Simulation summary

* Si8GeCSn6 in Cm: AM05 (remark: doubtful: the cell and its end members may not have kept one structure) mixing energy relative to Si4GeSn3 and Si4CSn3 in the Pm structure 71.53 meV/atom